{"compound": "Sc₃C₂", "space_group": "P3̄m1", "method": "r²SCAN", "E_f [eV/atom]": -0.66}
{"compound": "CuNi₂In₂", "space_group": "P3̄m1", "method": "r²SCAN", "volume per atom [Å³ per atom]": 15.8}
{"compound": "Fe₂CoMn₃", "space_group": "P2/m", "system": "at 12 GPa", "method": "HSE12s", "total magnetic moment per atom [μ_B/atom]": 0.00}
{"compound": "Ir2ZnGa", "space_group": "Fm-3m", "method": "vdW-DF-cx", "E_f [eV/atom]": -0.37}
{"compound": "Ni3AgSn2Bi", "space_group": "Cm", "method": "BLYP", "density of states within about 0.2 eV of the Fermi energy [states/eV per atom]": 0.542}
{"compound": "Ge₂ZnO₂Cl₂", "space_group": "C2/m", "method": "r²SCAN+rVV10", "theoretical density [g/cm3]": 4.300, "average nearest-neighbor distance ⟨dNN⟩ [Å]": 2.121, "lattice parameter along the a axis [Å]": 11.73, "lattice constant b [Å]": 3.387, "cell length c [Å]": 7.526, "angle β between the conventional lattice vectors a and c [deg]": 125.9}
{"compound": "W₃CrO₁₂", "space_group": "Cm", "system": "at 20 GPa", "method": "rev-vdW-DF2", "remark": "doubtful", "hole effective mass (harmonic mean over directions) [mₑ]": 1.524}
{"compound": "Fe₂SiGe", "space_group": "P2₁", "method": "PET-OMat-S (machine-learned potential)", "minimum optical phonon frequency ω_min at the Γ point (imaginary modes negative) [1/cm]": 149.2}